First-principles data

When CH₃ adsorbed on θ-CuAl₂(101) (Al/Cu-terminated) is calculated with r²SCAN+rVV10//rev-vdW-DF2 (remark: the same calculation in rev-vdW-DF2 missed its lab check), the Ead (negative = bound) is -2.18 eV and the energy of formation from CH₄(g) and H₂(g) is 0.17 eV.
We ran HSE on F on O's site next to P on Si's site in Si2N2O (space group Cmc21) (charge +1, spin 1/2, about C1 symmetry, nucleus: N with 1 P at 1.64 Å and 2 Si at 1.76 to 1.78 Å, 1.64 Å from the atom with the most spin) and found that its ¹⁴N Fermi contact hyperfine constant is 14.8 MHz, its axial part b of the ¹⁴N hyperfine interaction (A∥ = a_iso + 2b) is 7.73 MHz, its e²Qq/h (¹⁴N) is -2.61 MHz, its asymmetry parameter of the electric-field-gradient (EFG) tensor is 0.68, its site spin magnetisation (Voronoi-cell integration) is 0.133 electrons and its site-projected net spin of s character (PAW sphere) is 0.007 electrons.
We ran HSE on As on Ga's site next to Zn on Ga's site in zinc-blende GaAs (space group F-43m) (in its lowest form at each charge) and found that its defect relaxation volume in charge state -1 at EF = E_VBM is 10.1 Å3, its trace of the relaxation volume tensor for q = -1, EF at the CBM is -8.7 Å3, its minimum dE_f/dε over defect orientations for biaxial tensile strain in the (001) plane, q = -1, EF at the VBM is -53 meV/%, its (dE_f/dε_∥)_max over orientations, (001) biaxial strain, tension positive, q = -1, EF = E_VBM is -50 meV/%, its dE_f/dε for uniaxial stress ∥ [110] (ε > 0 in tension, q = -1, EF = E_VBM, min. over orientations) is -42 meV/% and its max ∂E_form/∂ε for [110] uniaxial stress, tension positive, maximum taken over orientations, charge state q = -1, εF = VBM is -7 meV/%.
We ran r²SCAN on interstitial carbon atom at a 90° Shockley partial dislocation in cubic C (carbon) (space group Fd-3m, cubic) (Burgers vector 1/6⟨112⟩, line along ⟨110⟩, glide plane (111), core structure: glide set, with the double-period reconstruction, one defect per 10.1 Å of line) (remark: this method missed its lab check in Si) and found that its dislocation binding energy for a Fermi level 0.01 eV above the valence band maximum, positive if attractive is 7.56 eV and its dislocation binding energy for a Fermi level 3.88 eV above the valence band maximum, positive if attractive is 8.23 eV.
When the Ge dangling bond backed by Si_2Ge, with added F, in the interface region of SiO₂ on a strain-relaxed Si₀.₅Ge₀.₅(001) substrate (0.6 Å into the Si0.5Ge0.5 from interface 2) is calculated with HSE (remark: one site in one model; shallow levels aren't counted; a lower structure may be missing), the thermodynamically stable charge state for all Fermi levels in the Si₀.₅Ge₀.₅ gap is 0.00 e.
We ran RPBE ΔSCF on r²SCAN+rVV10 geometries on a C atom (bonded to 3 H and C; one of 2 alike) of intact adsorbed iPrOH on bare RuAl(110) (coverage 1.00 per nm²) (remark: not checked against measurements) and found that its core-level C 1s binding-energy shift (relative to C bonded to 3 H and C in gaseous iPrOH, a mean over 2 such atoms, after adding the adsorbate-free surface's work function) is -1.24 eV.
We ran LAK on r²SCAN geometries on an O atom (bonded to 1 In and 2 Ga; 3.34 Å from the defect) at interstitial H (charge -1; as H on metal; nearest metals In at 1.7 Å, Zn at 2.7 Å, Zn at 2.9 Å, Ga at 3.3 Å and Ga at 3.8 Å) in amorphous In-Ga-Zn oxide (In:Ga:Zn = 2:3:1) (remark: such values missed their lab check; a learned potential made the glass; usually not the lowest form at this charge; includes a lasting rearrangement of the glass) and found that its NQCC C_Q for ¹⁷O is 3.72 MHz.
When the reaction H* + H* → H2(g) (recombinative desorption) at two top atoms that face each other across a trough (Al-H and As-H) on otherwise clean AlAs(110) (1.36 nm² cell) is calculated with r²SCAN+rVV10 (remark: this method missed its lab check on barriers), the Ea is 0.58 eV and the reverse energy barrier from the product state before desorption is 0.86 eV.